Simulation summary

YRh3Si2 [Imma], r2SCAN structure, axes c < a < b / r2SCAN + spin-orbit coupling / Fermi velocity averaged over the Fermi surface 5.64 ×10⁵ m/s
HF-induced Si–Si bond scission in the silicon model cluster Si(OH)3–SiH3 in the aqueous phase, 6 further explicit waters, etchant at 1 mol/L, an alternative to the lowest path found, associative path / LC-ωPBE-D3(BJ)/SMD//B3LYP-D4 (remark: this method missed its lab check) / activation free energy at 25 °C (largest rise from the reactants or any earlier minimum) 94.1 kJ mol⁻¹
rock-salt MgO, (001) film at 0% biaxial strain, space group Fm-3m / r2SCAN+rVV10 (remark: not checked against measurements) / mean distance between magnesium and its coordinating neighbours 2.093 Å / min. Mg bond length 2.093 Å / effective co-ordination number of magnesium 6 / maximum deviation of magnesium from its ideal crystallographic position 0.00 Å / maximum deviation of oxygen from its ideal crystallographic position 0.00 Å
wurtzite GaN with substitutional Zn on 12.5% of cations, charge-compensated by N vacancies on 4.17% of the N sublattice, stress-free, one quasi-random Ga42Zn6N46 cell / r2SCAN meta-GGA (remark: not checked against measurements) / c-axis longitudinal acoustic velocity with piezoelectric stiffening 7.68 km s⁻¹
reaction Cu(dmap)2* → Cu(CH3N(CH3)CH2CH(CH2)O)(dmap)* + H* on Al-terminated θ-CuAl2(001) precovered with 15.9 Al per nm², 1.83 nm² cell, dmap: 1-dimethylamino-2-propoxide / harmonic transition-state theory on optB88-vdW//rev-vdW-DF2 (remark: the same calculation in rev-vdW-DF2 missed its lab check on clean surfaces' barriers; the surface itself rearranges; only an estimate, as no saddle converged; may be too fast, as any rise to the separated fragments isn't counted) / log10 of the reactive sticking coefficient at 300 °C 0.0
β-Si3N4 [P6_3/m], O(i) defect, charge -2, no free-carrier scattering, 1e20 defects/cm³, averaged over directions / HSE06 (partly with r2SCAN force constants) + T-matrix and Boltzmann transport (remark: the same calculation in r2SCAN missed its lab check on dopants that give free carriers; the defect's scattering is probably a little low; this method makes the pure crystal's conductivity far too high; a defect's relative effect may be much too large) / suppression of the phonon thermal conductivity at 300 K 45 %
MFM capacitor at V = 0 (film: Pca21 Hf0.5Zr0.5O2 (001), both electrodes: W (110)), 8 cation planes thick, ordered alloy, bcc W strained to fit the film, abrupt single-domain model, polarization counted from cubic fluorite, with Nb in place of all the outermost cations and 1/2 O added for each outermost cation at its top interface, polarized toward the top interface / TASK on r2SCAN+rVV10 geometries (remark: the same calculation in HSE06 missed its lab check) / n-type SBH (polarization away from the interface) 1.87 eV / electron Schottky barrier height with polarization pointing toward the interface 1.86 eV / hole barrier Φh at the interface with negative bound polarization charge 3.47 eV / hole barrier height for polarization directed toward the interface 3.48 eV
TiAl3 intermetallic [I4/mmm], germanium impurity atoms dissolved, rich limits set by the pure elements or spontaneous vacancies, ignoring other compounds / r2SCAN meta-GGA (remark: this method missed its lab check; this route is in doubt) / equilibrium activation energy for diffusion by the Al vacancy mechanism, relative to its most stable site (Ti-rich limit) 2.93 eV / Al-rich equilibrium activation enthalpy of diffusion via V_Al, with its most stable site as the zero of energy 3.51 eV
gas-phase oxidative addition of NH3 to Ru(CO)4 to form RuH(NH2)(CO)4 / ωB97X-D3(BJ) / entropy change of the reaction at 298 K and 1 bar -145.5 J/(mol K) / zero-point vibrational energy contribution to the heat of reaction 2.3 kJ mol⁻¹
zinc telluride (ZnTe) [F-43m], (111) coherent twin boundary, a rotation twin / r2SCAN meta-GGA (remark: not checked against measurements) / fault energy per unit area 11.0 mJ/m² / unrelaxed fault energy 11.3 mJ/m²
Cl atom elimination from AlCl2(NC4H8) upon gas-phase electron capture to leave the AlCl(NC4H8)⁻ anion, ligand: pyrrolidino / ωB97M-V//ωB97X-D3(BJ) (remark: not checked against measurements) / thermochemical threshold at 0 K 3.33 eV
HBr-adsorbed Si(100) (θ = 3.4 HBr/nm², clean starting surface: p(2×2), buckled dimers), 1.18 nm² cell / HSE06//r2SCAN+rVV10 (remark: r2SCAN+rVV10 missed its lab check on level shifts) / ΔE_vac vs. the unmodified surface (referenced to the potential deep in the slab) 0.30 eV
the gas-phase abstraction SiH2I2 + H → SiH2I + HI / r2SCAN-D4//ωB97X-D3(BJ) / ΔrH(298 K) -3.3 kJ mol⁻¹
β-Ga2O3 [C2/m], Mn(i) diffusion, path: the lowest for long-range travel along one line, charge +3 / HSE06 hybrid DFT (remark: a rival form or path lies close; the supercell may bias an open shell's anisotropy; not checked against measurements) / biaxial strain sensitivity of the activation energy for migration, (001) plane, tension positive -6 meV/% / strain sensitivity of the diffusion (migration) barrier, ∂Em/∂ε, uniaxial stress along [100], tension positive 15 meV/%
molybdenum nitride (MoN) [Pnma], H(i) diffusion / r2SCAN meta-GGA (remark: not checked against measurements) / Em along [010] (no ZPE) 0.53 eV / Em along [010] (with ZPE) 0.55 eV
amorphous mixed oxide of indium, gallium and zinc in the atomic proportions 5:1:6, Zn atom (bonded to 4 O; 3.34 Å from the defect) at an O vacancy holding one H (charge -1; as H on metal; the missing O was bonded to 1 In, 1 Ga and 2 Zn; nearest metals Zn at 1.9 Å, Ga at 1.9 Å, In at 2.2 Å, Zn at 2.3 Å and Zn at 3.4 Å) / r2SCAN meta-GGA (remark: not checked against measurements; a learned potential made the glass; it may ionize in a larger cell; metals trap two of the electrons, and in HSE06 such forms are almost never as stable as charge +1; without the cell's charged background, about 0.2 eV higher per unit of positive charge; with the core hole its sign may differ) / initial-state Zn 1s core-level binding energy shift relative to the Zn average in the defect-free film 0.09 eV / ΔEB(Zn 1s, initial state) with respect to the same site in the defect-free cell 0.10 eV
I⁻ + AsI dissociation channel of isolated AsI2⁻ / ωB97M-V//ωB97X-D3(BJ) (remark: not checked against measurements; a ground state's spin is unsure) / ΔE_diss(0 K) 1.07 eV
rutile SnO2 [P4_2/mnm], Br(O) defect / DD-RSH-CAM / r_min(Br–Sn), charge state q = +1 2.43 Å / off-center displacement of Br (charge state +1) 0.45 Å
wz-BeO with a cation-site Zn concentration of 33.3%, stress-free, one quasi-random Be32Zn16O48 cell, single domain / DFT (PBEsol) (remark: not checked against measurements) / d33 3.1 pm/V / d31 -1.7 pm/V / d15 -3.0 pm/V / thin-film piezoelectric coefficient d33,f along c, substrate-clamped 1.98 pm/V
clean (0001) surface of ruthenium, reaction Ru(dmbd)(CO)3 → C9H9O3Ru* + H* (by C-H scission; Ru(dmbd)(CO)3 = tricarbonyl(2,3-dimethylbutadiene)ruthenium) at a full inhibitor layer of acetylacetone (enol) (bound by Hacac → C5H7O2* + ½ H2; 2.5 per nm²), 1.57 nm² cell / rev-vdW-DF2//r2SCAN+rVV10 (remark: not checked against measurements; a product has no bond to the surface, and might desorb) / energy change of reaction from isolated reactants to adsorbed products 0.55 eV
P-3m1 Pt2Al3(01-12) with one adsorbed C atom per cell, 151 Å² surface cell / r2SCAN meta-GGA / avg. Al-C bond length, deposit–substrate 1.92 Å / avg. Pt-C bond length, deposit–substrate 2.11 Å
Ge [Fd-3m], Pt interstitial at an extrinsic (111) SF, charge 0 / HSE06 on r2SCAN geometries (VASP) (remark: not checked against measurements) / segregation energy at the most favorable site in or next to the fault (negative if bound) -0.154 eV
titanium aluminum carbide (Ti2AlC) [P6_3/mmc], O at a vacancy trap on the Al sublattice, O next to 3 Ti / r2SCAN meta-GGA (remark: rough, from a coarse k-mesh) / defect relaxation volume -0.9 Å3
amorphous In-Zn oxide (In:Zn = 1:1), O atom (bonded to 3 In and 1 Zn; to 2 In and 1 Zn without the defect; 2.63 Å from the defect) at interstitial H (charge -1; as H on metal; nearest metals Zn at 1.6 Å, Zn at 1.8 Å, In at 2.6 Å, In at 2.8 Å and Zn at 3.2 Å) / r2SCAN meta-GGA (remark: not checked against measurements; a learned potential made the glass; usually not the lowest form at this charge; includes a lasting rearrangement of the glass; without the cell's charged background, about 0.2 eV higher per unit of positive charge; with the core hole its sign may differ) / initial-state O 1s core-level binding energy shift relative to the O average in the defect-free film 0.06 eV / ΔEB(O 1s, initial state) with respect to the same site in the defect-free cell 0.10 eV